Computed values

According to DD-r2SCAN, a substitutional titanium impurity at the hafnium site adjacent to a vacancy on the oxygen sublattice in polar orthorhombic HfO2 (Pca2_1) (in its lowest form at each charge) (remark: its two charges lie on unlike sites or axes; not checked against measurements) has a (2+/1+) double donor level above the valence band of 3.68 eV, a pressure coefficient of the energy separation from the VBM up to the (+2/+1) level of 12 meV/GPa and a pressure derivative of the (+2/+1) level depth below the conduction-band minimum of -1 meV/GPa.
According to r2SCAN meta-GGA, an O atom (bonded to 1 In and 2 Zn; to 1 In and 4 Zn without the defect; 3.76 Å from the defect) at interstitial H (charge +1; as a hydroxyl; nearest metals Zn at 2.3 Å, Zn at 2.4 Å, Zn at 2.4 Å, Zn at 2.6 Å and Zn at 2.6 Å) in amorphous In-Zn mixed oxide with a molar In-to-Zn ratio of 1:3 (remark: not checked against measurements; a learned potential made the glass; without the cell's charged background, about 0.2 eV higher per unit of positive charge; with the core hole its sign may differ) has an O 1s binding energy shift in the initial-state approximation, relative to the O mean in the pristine film of 0.12 eV and an O 1s binding energy shift in the initial-state approximation, relative to the same atom without the defect of 0.16 eV.